{"compound": "a-Sb0.34Se0.37S0.29", "method": "r2SCAN+rVV10", "average atomic coordination": 2.400, "formation energy per atom (E_form) [eV per atom]": -0.157}
{"compound": "IrLa6Br11", "space_group": "C2/m", "system": "recoil-free γ-ray resonance absorption by iridium-193", "method": "r2SCAN+rVV10", "electric quadrupole splitting at the iridium nucleus [mm/s]": 14.80, "electric field gradient Vzz at Ir [×10²¹ V/m²]": 95.8, "asymmetry parameter of the electric field gradient at Ir": 0.09}
{"compound": "Am2YO6", "space_group": "Immm", "method": "DFT-HSE06", "calculated bandgap energy [eV]": 0.49}
{"compound": "Y3CrC3", "space_group": "Cmcm", "method": "DFT-r2SCAN", "spin-wave exchange stiffness D [meV Å²]": 684, "A_exch [pJ/m]": 1.4}
{"compound": "K7CaGd2B15O30", "space_group": "R32", "method": "r2SCAN + SOC", "magnetic anisotropy constant K [MJ/m³]": -0.012, "E_MCA [meV per magnetic atom]": -0.030}
{"compound": "amorphous Zr80Zn20", "method": "DFT-r2SCAN", "remark": "a learned potential made the glass", "Young's modulus E [GPa]": 61.503}
{"compound": "NbCa2O4", "space_group": "Pbam", "method": "DFT-r2SCAN", "energy offset between the first and second valence bands [eV]": 0.00}
{"compound": "ZnFe8Nb3", "space_group": "R3m", "method": "r2SCAN + SOC", "magnetic anisotropy constant K [MJ/m³]": 0.38, "E_MCA [meV per magnetic atom]": 0.047, "magnetocrystalline anisotropy field μ₀H_A [T]": 0.83}
{"compound": "NiPt2Ag", "space_group": "R-3m", "method": "DFT-r2SCAN", "electric field gradient Vzz at Pt [×10²¹ V/m²]": 8.62, "asymmetry parameter of the electric field gradient at Pt": 0.00}
{"compound": "AuAgBa4O6", "space_group": "Cmcm", "method": "DFT-r2SCAN", "electric field gradient Vzz at Au [×10²¹ V/m²]": 26.6, "asymmetry parameter of the electric field gradient at Au": 0.45, "modulus of the gold nuclear quadrupole coupling e²Qq/h [MHz]": 352, "position of the highest-frequency peak in the gold NQR spectrum [MHz]": 182}
{"compound": "thallium(I) phosphate", "space_group": "P6_3", "method": "DFT-r2SCAN", "root mean square atomic displacement (Tl, ∥ c, 298 K) [Å]": 0.158, "root-mean-square displacement of thallium perpendicular to the c axis at 298 K [Å]": 0.150, "root mean square atomic displacement (P, ∥ c, 298 K) [Å]": 0.110, "root-mean-square displacement of phosphorus perpendicular to the c axis at 298 K [Å]": 0.125, "root mean square atomic displacement (O, ∥ c, 298 K) [Å]": 0.149, "root-mean-square displacement of oxygen perpendicular to the c axis at 298 K [Å]": 0.161}
{"compound": "Pd9FeTe2", "space_group": "P4/mmm", "method": "r2SCAN + SOC", "orbital moment per Fe atom (M ∥ c) [μ_B]": 0.042, "orbital moment per Te atom (M ∥ c) [μ_B]": -0.001, "orbital moment μL of Fe for spins parallel to the a axis [μ_B]": 0.061, "orbital moment μL of Te for spins parallel to the a axis [μ_B]": -0.002}
{"compound": "2H-AlAuO2", "method": "DFT-r2SCAN", "electric field gradient Vzz at Au [×10²¹ V/m²]": -12.7, "asymmetry parameter of the electric field gradient at Au": 0.00, "modulus of the gold nuclear quadrupole coupling e²Qq/h [MHz]": 169, "position of the highest-frequency peak in the gold NQR spectrum [MHz]": 84.3}
{"compound": "CaBi2O5", "space_group": "Cmcm", "system": "holes", "method": "HSE06 + SOC", "Seebeck coefficient (1e+18 cm⁻³ doping, 900 K) [uV/K]": -5, "Seebeck coefficient (1e+19 cm⁻³ doping, 900 K) [uV/K]": -5, "Seebeck coefficient (1e+20 cm⁻³ doping, 900 K) [uV/K]": -5, "Seebeck coefficient (1e+21 cm⁻³ doping, 900 K) [uV/K]": -9}
{"compound": "AuIrY2C", "space_group": "P4/mmm", "system": "recoil-free γ-ray resonance absorption by iridium-193", "method": "DFT-r2SCAN", "electric quadrupole splitting at the iridium nucleus [mm/s]": -10.52, "electric field gradient Vzz at Ir [×10²¹ V/m²]": -68.2, "asymmetry parameter of the electric field gradient at Ir": 0.00}
{"compound": "RhSiTe", "space_group": "P21/c", "method": "GW (G0W0 from r2SCAN)", "calculated bandgap energy [eV]": 0.88}